Compound; Symmetry; Theory; Remark; Alloy formation enthalpy from the R-3c parent compounds Sr4SnO6 and Sr4PbO6 [meV per atom]
Sr8SnPbO12; R-3; HSE06 hybrid DFT; doubtful: it includes the strain energy of another functional's geometry; 0.534